Computed values

We ran r2SCAN on YAsO3 (space group R3m) and found that its hole mass (harmonic mean over directions) is 2.955 m_e and its highest zone-centre vibration of the computed cell is 776.6 cm⁻¹.

When monoclinic Mg<sub>2</sub>Ge<sub>2</sub>PN<sub>3</sub> (space group C2) is calculated with PBEsol (remark: doubtful), the hole mass (harmonic mean over directions) is 0.962 m_e.

When CsAuC2 (space group P42/mmc) is calculated with r2SCAN-L (remark: doubtful), the hole mass (harmonic mean over directions) is 0.833 m_e.

When Ca2Al4SeS7 (space group Pm) is calculated with LDA, the hole mass (harmonic mean over directions) is 0.730 m_e.

When rhombohedral Ba<sub>3</sub>Ta<sub>2</sub>O<sub>8</sub> (space group R-3m) is calculated with r2SCAN (remark: doubtful), the hole mass (harmonic mean over directions) is 5.055 m_e.

We ran r2SCAN on cubic ZrRuFeSi (space group F-43m) and found that its hole mass (harmonic mean over directions) is 0.283 m_e.

We ran r2SCAN on monoclinic Ba<sub>2</sub>CaPb<sub>3</sub>S<sub>6</sub> (space group C2/m) and found that its hole mass (harmonic mean over directions) is 0.421 m_e, its highest zone-centre vibration of the computed cell is 245.6 cm⁻¹ and its energy of mixing from CaPbS2 and BaPbS2 in the R-3m structure is 11.16 meV/atom.

When BaMgPH (space group P63mc) is calculated with TASK, the hole mass (harmonic mean over directions) is 0.707 m_e.

When trigonal TlGa<sub>4</sub>AlP<sub>6</sub> (space group P3m1) is calculated with r2SCAN+SOC, the hole mass (harmonic mean over directions) is 0.325 m_e.

We ran MS-B86bl on triclinic CdPb<sub>3</sub>Ga<sub>4</sub>O<sub>10</sub> (space group P1) (remark: doubtful) and found that its hole mass (harmonic mean over directions) is 1.935 m_e.

When CdZn4SSe4 (space group I-4m2) is calculated with LDA, the hole mass (harmonic mean over directions) is 0.204 m_e.

We ran r2SCAN+D3(BJ)-ATM on triclinic Rb<sub>2</sub>Sb<sub>2</sub>STe<sub>3</sub> (space group P1) (remark: doubtful) and found that its hole mass (harmonic mean over directions) is 1.846 m_e.

We ran r2SCAN on CdSc2S4 (space group P-42m) and found that its hole mass (harmonic mean over directions) is 1.619 m_e.

We ran r2SCAN+D3(BJ)-ATM on Fr2PIBr4 (space group I4mm) and found that its hole mass (harmonic mean over directions) is 2.359 m_e and its energy of mixing from Fr2PBr5 and Fr2PI5 in the I4mm structure is 6.592 meV/atom.

We ran LDA on tetragonal Hg<sub>2</sub>SnSiP<sub>4</sub> (space group I-4) and found that its hole mass (harmonic mean over directions) is 0.153 m_e.

When tetragonal LiBiTi<sub>2</sub>O<sub>6</sub> (space group P4mm) is calculated with r2SCAN+D3(BJ)-ATM, the hole mass (harmonic mean over directions) is 0.556 m_e.

When tetragonal Pb<sub>4</sub>ZnS<sub>3</sub>Se<sub>2</sub> (space group I4mm) is calculated with r2SCAN, the hole mass (harmonic mean over directions) is 0.674 m_e.

When GaAl4Sb5 (space group I-4) is calculated with PBEsol, the hole mass (harmonic mean over directions) is 0.149 m_e, the shear modulus (Hill average) is 29.41 GPa, the Young's modulus (Hill average) is 74.54 GPa, the elastic constant C11 is 86.85 GPa and the elastic constant C12 is 33.65 GPa.

When rhombohedral Mg<sub>2</sub>CdZnSe<sub>4</sub> (space group R3m) is calculated with MGGAC, the hole mass (harmonic mean over directions) is 0.647 m_e.

We ran r2SCAN on tetragonal Ag<sub>2</sub>AlBO<sub>4</sub> (space group I-4) (remark: doubtful) and found that its hole mass (harmonic mean over directions) is 2.975 m_e.

When tetragonal MgBeSi<sub>2</sub>As<sub>4</sub> (space group I-4) is calculated with BEEF-vdW, the hole mass (harmonic mean over directions) is 0.245 m_e.

When Ge1 Rb2 S4 Zn1 (space group I-42m, no. 121) is calculated with optB86b-vdW, the hole mass (harmonic mean over directions) is 0.785 m_e.

When orthorhombic LuTaN<sub>2</sub>O (space group Ima2) is calculated with SG4, the hole mass (harmonic mean over directions) is 1.411 m_e.

When monoclinic CsK<sub>3</sub>Zn<sub>2</sub>Se<sub>4</sub> (space group Cm) is calculated with LDA (remark: doubtful), the hole mass (harmonic mean over directions) is 1.322 m_e.

When trigonal BaMgAsH (space group P3m1) is calculated with mBEEF, the hole mass (harmonic mean over directions) is 0.679 m_e.

We ran TM on BaMgPO4F (space group C2/c) (remark: doubtful) and found that its hole mass (harmonic mean over directions) is 2.219 m_e.

When tetragonal KBSiS<sub>4</sub> (space group I-4) is calculated with PBEsol (remark: doubtful), the hole mass (harmonic mean over directions) is 1.143 m_e.

When rhombohedral NaBiHf<sub>2</sub>O<sub>6</sub> (space group R3) is calculated with r2SCAN+D3(BJ)-ATM, the hole mass (harmonic mean over directions) is 2.890 m_e.

When hexagonal Ba<sub>3</sub>Ca<sub>3</sub>Sr<sub>2</sub>Ta<sub>4</sub>O<sub>18</sub> (space group P-6) is calculated with PBEsol, the hole mass (harmonic mean over directions) is 2.383 m_e and the highest zone-centre vibration of the computed cell is 818.7 cm⁻¹.

When monoclinic Zn<sub>4</sub>AsPN<sub>6</sub> (space group Cm) is calculated with vdW-DF3-opt1, the hole mass (harmonic mean over directions) is 0.851 m_e and the energy of mixing from Zn2PN3 and Zn2AsN3 in the Cmc21 structure is 4.722 meV/atom.

We ran LDA+SOC on trigonal Sc<sub>2</sub>YAlN<sub>4</sub> (space group P3m1) and found that its hole mass (harmonic mean over directions) is 0.537 m_e, its shear modulus (Hill average) is 55.27 GPa, its Young's modulus (Hill average) is 148.0 GPa, its elastic constant C11 is 225.7 GPa and its elastic constant C12 is 159.3 GPa.

When orthorhombic TiSiO<sub>4</sub> (space group Cmmm) is calculated with PBEsol, the hole mass (harmonic mean over directions) is 1.778 m_e, the shear modulus (Hill average) is 149.7 GPa, the Young's modulus (Hill average) is 375.9 GPa, the Poisson's ratio (Hill average) is 0.256 and the longitudinal speed of sound in a polycrystal is 10.36 km/s.